At the DFT-HSE06 level, an O vacancy with 2 N in place of 2 O beside it near the interface of amorphous Al2O3 on bixbyite In2O3(001) (at a depth of 0.1 Å in amorphous Al₂O₃ from interface 1) (remark: one site in one model) shows a spin-only total magnetic moment of the supercell, charge state 0 of 0.00 μB.
According to DFT-HSE06, an O vacancy plus added NH near the interface between amorphous HfO₂ and the amorphous InGaZn₄O₇ beneath it (at a depth of 0.2 Å in amorphous HfO₂ from interface 1) (remark: one site in one model) has a spin-only total magnetic moment of the supercell, charge state 0 of 0.00 μB.
At the DFT-HSE06 level, interstitial H near the interface of amorphous SiO2 on amorphous InGaZnO4 (model 2) (5.0 Å into the amorphous InGaZnO4 from interface 1, bonded to 1 O at charge +1, bonded to 2 In at charge -1) (remark: one site in one model) shows a spin-only total magnetic moment of the supercell, charge state -1 of 0.00 μB, a shortest bond distance from the H atom, to a neighbouring In, charge state -1 of 1.897 Å and a net atomic charge on the H atom from IAO population analysis, charge state -1 of -0.19 e.
According to DFT-HSE06, F on Se's site in free-standing monolayer WSSe (Janus 2H) (remark: such sites, shapes and spins missed their lab check) has a μ_spin, net, at charge -1 of 0.0 μB, a F–W bond length to the nearest neighbor (q = -1) of 2.18 Å and a Bader charge of the F atom in charge state -1 of -0.77 e.
According to DFT-HSE06, V_N near the interfaces of Si₃N₄ on polar-terminated GaN (GaN (0001̄) N-face against Si₃N₄, interface 2, 3.3 Å into GaN, site bonded to 4 Ga) (remark: one site in one model) has a spin-only total magnetic moment of the supercell, charge state +2 of 1 μB, a closest Ga–Ga distance across the vacancy at charge +2 of 3.40 Å and a maximum Hirshfeld spin moment on a single atom (Ga), charge state +2 of 0.20 μB.
At the DFT-HSE06 level, interstitial H inside the layer in free-standing monolayer 2H-MoS2 (remark: the same atoms are lower as another defect; such sites, shapes and spins missed their lab check) shows a μ_spin, net, at charge +1 of 0.0 μB, a H–Mo bond length to the nearest neighbor (q = +1) of 1.84 Å, a Bader charge of the H atom in charge state +1 of -0.31 e, a μ_spin, net, at charge 0 of 1 μB, a H–Mo bond length to the nearest neighbor (q = 0) of 1.81 Å and a Bader charge of the H atom in charge state 0 of -0.25 e.
According to DFT-HSE06, an O vacancy with 2 Al in place of Hf and Zr beside it near the interface of orthorhombic Hf0.5Zr0.5O2(100) on amorphous SiO2 (0.3 Å from interface 1, on the orthorhombic Hf₀.₅Zr₀.₅O₂ side) (remark: one site in one model) has a spin-only total magnetic moment of the supercell, charge state +1 of 1 μB and a maximum Hirshfeld spin moment on a single atom (O), charge state +1 of 0.56 μB.
According to DFT-HSE06, oxygen vacancy with incorporated nitrogen near the interface between amorphous Al₂O₃ and the amorphous InGaZnO₄ beneath it (at a depth of 1.6 Å in amorphous InGaZnO₄ from interface 2) (remark: one site in one model) has a spin-only total magnetic moment of the supercell, charge state +3 of 2 μB, a shortest bond distance from the N atom, to a neighbouring O, charge state +3 of 1.223 Å, a net atomic charge on the N atom from IAO population analysis, charge state +3 of -0.42 e and a maximum Hirshfeld spin moment on a single atom (N), charge state +3 of 0.92 μB.
According to DFT-HSE06, an adatom of Mo on free-standing monolayer 2H-MoTe2 (remark: the same atoms are lower as another defect; such sites, shapes and spins missed their lab check) has a μ_spin, net, at charge +1 of 5 μB and a μ_spin, net, at charge 0 of 6 μB.
According to DFT-HSE06, an O vacancy with added F near the interface of amorphous HfO2 on amorphous In2O3 (2.4 Å into the amorphous In2O3 from interface 1) (remark: one site in one model) has a spin-only total magnetic moment of the supercell, charge state +1 of 0.00 μB, a shortest bond distance from the F atom, to a neighbouring In, charge state +1 of 2.228 Å and a net atomic charge on the F atom from IAO population analysis, charge state +1 of -0.50 e.
According to rev-vdW-DF2 on r2SCAN+rVV10 geometries, a single chlorine atom on a perfect, unsupported hexagonal SiO₂ double layer (at its deepest site) has a net spin magnetic moment μs of 1 μB.
According to DFT-HSE06, substitutional Te on the Se site in freestanding 1T-SnSe₂ monolayer (remark: such sites, shapes and spins missed their lab check) has a μ_spin, net, at charge 0 of 0.0 μB, a Te–Sn bond length to the nearest neighbor (q = 0) of 2.89 Å and a Bader charge of the Te atom in charge state 0 of -0.45 e.
According to DFT-HSE06, an O vacancy with added 2 F near the interface of amorphous HfO2 on amorphous InGaZnO4 (6.3 Å into the amorphous InGaZnO4 from interface 1) (remark: one site in one model) has a spin-only total magnetic moment of the supercell, charge state 0 of 0.00 μB.
At the DFT-HSE06 level, a Ga dangling bond (backed by three N) with added OH near the interface of Al2SiO5 on GaN(0001) (in the GaN, 0.8 Å away from interface 1 with Al₂SiO₅, gallium face (0001)) (remark: one site in one model; the passivant also bonds to other atoms) shows a spin-only total magnetic moment of the supercell, charge state 0 of 0.00 μB.
At the DFT-HSE06 level, V_N near the interfaces of Si₃N₄ on polar-terminated Al₀.₂₅Ga₀.₇₅N (3.3 Å into Al₀.₂₅Ga₀.₇₅N from interface 2, N-face Al₀.₂₅Ga₀.₇₅N (0001̄) / Si₃N₄, mixed 1 Al, 3 Ga coordination) (remark: one site in one model) shows a spin-only total magnetic moment of the supercell, charge state +1 of 0.00 μB and a closest Ga–Ga distance across the vacancy at charge +1 of 3.01 Å.
According to DFT-HSE06, Cl on Se's site beside a vacancy of Se in the same plane in free-standing monolayer 2H-WSe2 (remark: such sites, shapes and spins missed their lab check) has a μ_spin, net, at charge -1 of 0.0 μB, a Cl–W bond length to the nearest neighbor (q = -1) of 2.50 Å and a Bader charge of the Cl atom in charge state -1 of -0.61 e.
According to DFT-HSE06, interstitial hydrogen near the interface between HfO₂ and Si(001) (0.9 Å into the Si from interface 1, the upper (001) face of Si against HfO2, bonded to 1 O at charge +1, bonded to 1 Si at charge -1) (remark: one site in one model) has a spin-only total magnetic moment of the supercell, charge state 0 of 1 μB, a shortest bond distance from the H atom, to a neighbouring Si, charge state 0 of 1.526 Å, a net atomic charge on the H atom from IAO population analysis, charge state 0 of -0.17 e and a maximum Hirshfeld spin moment on a single atom (Si), charge state 0 of 0.32 μB.
According to DFT-HSE06, B incorporated in place of trivalent Si (bonded to three C) near the interface between SiO₂ and basal-plane 4H-SiC (interface 1 (SiO₂ on the silicon face, (0001), of 4H-SiC), 0.8 Å into the 4H-SiC) (remark: one site in one model) has a spin-only total magnetic moment of the supercell, charge state -2 of 0.00 μB, a shortest bond distance from the B atom, to a neighbouring C, charge state -2 of 1.698 Å and a net atomic charge on the B atom from IAO population analysis, charge state -2 of -0.25 e.
At the DFT-HSE06 level, an H interstitial near the Al₂O₃/GaN(0001) interface (1.3 Å from interface 1 on the GaN side, Ga-polar GaN(0001)/Al₂O₃, bound to 1 N in the +1 charge state and 1 Ga in the -1 state) (remark: one site in one model; the H stays a proton, with its electrons on the stack's own atoms) shows a spin-only total magnetic moment of the supercell, charge state 0 of 1 μB, a shortest bond distance from the H atom, to a neighbouring N, charge state 0 of 1.007 Å, a net atomic charge on the H atom from IAO population analysis, charge state 0 of 0.27 e and a maximum Hirshfeld spin moment on a single atom (Ga), charge state 0 of 0.41 μB.
According to DFT-HSE06, Ti_Zn with added H near the a-Al₂O₃/a-InGaZn₄O₇ interface (at a depth of 2.3 Å in amorphous InGaZn₄O₇ from interface 1) (remark: one site in one model) has a spin-only total magnetic moment of the supercell, charge state +3 of 0.00 μB.
At the DFT-HSE06 level, a Si dangling bond (backed by three Si, a centre of the Pb family) with B in place of the Si near the interface of SiO2 on Si(001) (model 3) (0.9 Å into the Si from interface 1) (remark: one site in one model) shows a spin-only total magnetic moment of the supercell, charge state -1 of 1 μB, a shortest bond distance from the B atom, to a neighbouring Si, charge state -1 of 1.947 Å, a net atomic charge on the B atom from IAO population analysis, charge state -1 of -0.82 e and a maximum Hirshfeld spin moment on a single atom (B), charge state -1 of 0.44 μB.
At the DFT-HSE06 level, substitutional N on the S site in freestanding 1T-ZrS₂ monolayer (remark: such sites, shapes and spins missed their lab check) shows a μ_spin, net, at charge +2 of 1 μB, a N–S bond length to the nearest neighbor (q = +2) of 1.67 Å, a Bader charge of the N atom in charge state +2 of -1.31 e, a μ_spin, net, at charge +1 of 0.0 μB, a N–S bond length to the nearest neighbor (q = +1) of 1.76 Å and a Bader charge of the N atom in charge state +1 of -1.44 e.
According to DFT-HSE06, W_Ga with added H near the a-Al₂O₃/a-InGa₃Zn₂O₈ interface (at a depth of 0.6 Å in amorphous InGa₃Zn₂O₈ from interface 1) (remark: one site in one model; the passivant doesn't stay bonded at the defect) has a spin-only total magnetic moment of the supercell, charge state +3 of 1 μB and a maximum Hirshfeld spin moment on a single atom (W), charge state +3 of 0.73 μB.
According to DFT-HSE06, an O vacancy with added H near the interface of amorphous Al2O3 on amorphous SiO2 (0.6 Å into the amorphous Al2O3 from interface 1) (remark: one site in one model; the passivant doesn't stay bonded at the defect; its depth differs with its charge) has a spin-only total magnetic moment of the supercell, charge state +3 of 0.00 μB, a shortest bond distance from the H atom, to a neighbouring O, charge state +3 of 0.978 Å and a net atomic charge on the H atom from IAO population analysis, charge state +3 of 0.41 e.
At the HSE06+D3(BJ) level, V_O near the a-HfO₂/1L-WSe₂ interface (layer: amorphous HfO₂, distance from interface 2: 4.2 Å, bonded atoms: 3 Hf) (remark: one site in one model) shows a spin-only total magnetic moment of the supercell, charge state 0 of 0.00 μB and a closest Hf–Hf distance across the vacancy at charge 0 of 3.17 Å.
At the DFT-HSE06 level, V_O near the interface of m-HfO₂ (001) over amorphous SiO₂ (layer: amorphous SiO₂, distance from interface 1: 4.8 Å, bonded atoms: 2 Si) (remark: one site in one model) shows a spin-only total magnetic moment of the supercell, charge state +2 of 0.00 μB and a closest Si–Si distance across the vacancy at charge +2 of 4.27 Å.
According to DFT-HSE06, P on Se's site in free-standing monolayer PdSe2 (pentagonal) (remark: such sites, shapes and spins missed their lab check) has a μ_spin, net, at charge -1 of 0.0 μB, a P–Se bond length to the nearest neighbor (q = -1) of 2.31 Å and a Bader charge of the P atom in charge state -1 of 0.10 e.
According to DFT-HSE06, an As dangling bond (backed by two Ga and one In) with added F near the interface of Al2O3 on In0.5Ga0.5As(110) (1.0 Å into the In0.5Ga0.5As from interface 2, the lower (110) face of In0.5Ga0.5As against Al2O3) (remark: one site in one model; the passivant doesn't stay bonded at the defect; the defect moves or rebonds away from this site; its depth differs with its charge) has a spin-only total magnetic moment of the supercell, charge state -1 of 1 μB, a shortest bond distance from the F atom, to a neighbouring Ga, charge state -1 of 1.906 Å, a net atomic charge on the F atom from IAO population analysis, charge state -1 of -0.55 e and a maximum Hirshfeld spin moment on a single atom (As), charge state -1 of 0.62 μB.
According to DFT-r2SCAN, amorphous Si₂N₂O with one added Ga atom (q = 0, ensemble mean over amorphous models, lowest-energy site in each) (remark: a learned potential made the glass; the guest binds to a flaw of the glass in some cells; an electronic state is unsure) has a total spin moment M_tot of 1 μB.
According to r2SCAN+rVV10, one Ar atom on free-standing monolayer h-BN with a ten-atom hole (two fused rings) whose 8 rim atoms each carry one H (the relaxed defect's two sides differ, and one is called the upper, in its physisorption well on the upper side) has a net spin magnetic moment μs of 0.00 μB.
According to DFT-HSE06, vacant O site near the boundary between non-crystalline HfO₂ and non-crystalline InGa₃Zn₂O₈ (at a depth of 2.6 Å in amorphous InGa₃Zn₂O₈ from interface 2, with 1 Ga, 1 In and 1 Zn nearest neighbors) (remark: one site in one model) has a spin-only total magnetic moment of the supercell, charge state +1 of 1 μB, a d_min(Zn-In) across the vacancy, q = +1 of 3.59 Å and a maximum Hirshfeld spin moment on a single atom (In), charge state +1 of 0.22 μB.
According to DFT-HSE06, the in-layer Mn interstitial defect in free-standing ML 2H-WS₂ (remark: the same atoms are lower as another defect; such sites, shapes and spins missed their lab check) has a μ_spin, net, at charge +1 of 2 μB, a Mn–W bond length to the nearest neighbor (q = +1) of 2.24 Å, a Bader charge of the Mn atom in charge state +1 of 0.66 e, a Mn–S bond length to the nearest neighbor (q = 0) of 2.23 Å, a Bader charge of the Mn atom in charge state 0 of 0.85 e and a Mn–S bond length to the nearest neighbor (q = -1) of 2.23 Å.